crystal; space group; case; method; remark; result
monoclinic hafnium oxide (HfO₂); No. 14; baddeleyite-type, a < b < c setting, β = 100°, [010] compression with zero transverse and shear stresses; r2SCAN; -; "E_strain at 0.8% compressive strain 0.6 meV/atom; E_strain at 2% compressive strain 3.7 meV/atom; E_strain at 4% compressive strain 14.6 meV/atom; E_strain at 6% compressive strain 33.7 meV/atom; E_strain at 8% compressive strain 62.3 meV/atom; E_strain at 9% compressive strain 80.2 meV/atom"
polar orthorhombic (Pca21) Hf0.25Zr0.75O2 with Ba on 6.25% of the cation sites and compensating vacancies on 3.12% of the O sites; -; stress-free, one quasi-random Zr23Hf7Ba2O62 cell; LDA; not checked against measurements; computed energy gap (counting any defect levels) 3.64 eV
dissociation of SiF₃I* into SiF₂I* and F* on Si-terminated hexagonal MoSi₂(101̄1); -; -; harmonic transition-state theory on RPBE//rev-vdW-DF2; "a lower path, on which other bonds change too, may exist; further bonds break past the saddle; the reactant is unbound in this method, so this means little"; "log10(k_f/s⁻¹) at 200 °C -3.0; log10(k_f/s⁻¹) at 300 °C -0.3; log10(k_f/s⁻¹) at 400 °C 1.5"
gaseous Al(SiH3)Cl; -; name: chloro(silyl)aluminium; binary-encounter-Bethe (BEB) theory on Hartree-Fock orbitals with an ωB97M-V threshold; not checked against measurements; "electron-impact TICS at 8 eV 0.109 Å²; electron-impact TICS at 10 eV 0.558 Å²; electron-impact TICS at 12 eV 1.07 Å²; electron-impact TICS at 15 eV 2.68 Å²; electron-impact TICS at 20 eV 5.60 Å²; electron-impact TICS at 30 eV 9.06 Å²"
Mo(111) slab with adsorbed atomic B; -; -; rev-vdW-DF2; -; shortest interfacial B–Mo bond, adsorbate B to surface Mo 2.10 Å
cubic diamond (carbon); -; substitutional Cd, charge state +1, 3 unpaired electrons, free-carrier scattering neglected, defect concentration 1 × 10²⁰ cm⁻³; HSE06 (partly with r²SCAN force constants) + T-matrix and Boltzmann transport; "the same calculation in r2SCAN missed its lab check on dopants that give free carriers; leaves out scattering by the defect's spin or reorientation; from a small supercell, whose images affect the defect strongly"; "average inverse relaxation time for phonon-defect scattering at 4 THz (force-constant change ΔK only) 0.44 ns⁻¹; average inverse relaxation time for phonon-defect scattering at 6 THz (force-constant change ΔK only) 2.5 ns⁻¹; average inverse relaxation time for phonon-defect scattering at 8 THz (force-constant change ΔK only) 11 ns⁻¹; average inverse relaxation time for phonon-defect scattering at 12 THz (force-constant change ΔK only) 320 ns⁻¹; average inverse relaxation time for phonon-defect scattering at 16 THz (force-constant change ΔK only) 130 ns⁻¹; average inverse relaxation time for phonon-defect scattering at 24 THz (force-constant change ΔK only) 110 ns⁻¹"
TiSi2; Cmcm; Pt on Si's site, the 4c Si site whose nearest neighbor is Si at 2.38 Å; PBEsol; not checked against measurements; "ΔE_f relative to the most stable Pt site (Ti-rich limit set by E_f = 0 for a native defect) 0.80 eV; ΔE_f relative to the most stable Pt site (Si-rich limit set by E_f = 0 for a native defect) 0.80 eV; defect formation energy relative to the lowest-energy Pt site, with chemical potentials halfway between their extremes 0.80 eV"
an O vacancy near the interface of HfO2/SiO2 on Si(110); -; 0.6 Å into the amorphous SiO2 from interface 2, the first interface of SiO2 with HfO2, at a site bonded to 2 Hf + 1 Si; HSE06; "one site in one model; a metastable level; not converged with the cell's size; this method missed its lab check; includes rebonding"; total mass-weighted displacement, +1/0 16.6 amu^½ Å
gas-phase dissociation ScCl3(OMe2) → ScCl3 + Me2O; -; -; PBE0-D3(BJ)//ωB97X-D3(BJ); not checked against measurements; bond dissociation energy at 0 K 1.44 eV
AlCl3 adsorbed on AlN(0001), with three F for every four top Al atoms; -; coverage 1.00 per nm², intact; r²SCAN+rVV10; "not checked against measurements; partly dissociated, with a bond stretched by over 18%; the slab has an unscreened polarization field; counts from the monomer, though the vapour can be largely dimers; at best metastable, as a reacted form is lower in r2SCAN+rVV10; a bond of the surface opens"; adsorption energy E_ads (negative = exothermic) -3.79 eV
surface reaction Al(CH₃CH(CH₂)CH₃)Br₂(ads) → AlBr₂(ads) + CH₃CH(CH₂)CH₃(ads) on the Al termination of Al₃Ti(110); -; -; harmonic transition-state theory on r²SCAN+rVV10//rev-vdW-DF2; the same calculation in rev-vdW-DF2 missed its lab check on barriers; "log10(k_f/s⁻¹) at 200 °C 8.1; log10(k_f/s⁻¹) at 300 °C 8.8; log10(k_f/s⁻¹) at 400 °C 9.3; 300 °C reverse rate constant per site at unit coverages, log10(k/s⁻¹) 11.1; log10 of the reaction probability per gas-surface collision at 300 °C 0.0"
α-alumina; No. 167; Al self-interstitial, charge 0, spin 1/2, about C3 symmetry, nucleus: O with 4 Al at 1.81 to 2.02 Å, 1.81 Å from the atom with the most spin, mean of 3 alike; PBEsol on HSE06 geometries; the state is in doubt; "¹⁷O isotropic hyperfine coupling constant -81.0 MHz; anisotropic ¹⁷O hyperfine coupling constant b (A∥ = a + 2b) -7.61 MHz; atomic spin population (Voronoi partitioning) 0.060 electrons"